Simulation summary

According to r²SCAN, orthorhombic CuPdRhS4 (space group No. 74) has a field gradient Vzz (Cu) of -0.58 ×10²¹ V/m², a field gradient's asymmetry (Cu) of 0.30, a quadrupole coupling size (Cu) of 3.09 MHz, a highest NQR line (Cu) of 1.57 MHz, a field gradient Vzz (Rh) of -4.36 ×10²¹ V/m² and a field gradient's asymmetry (Rh) of 0.31.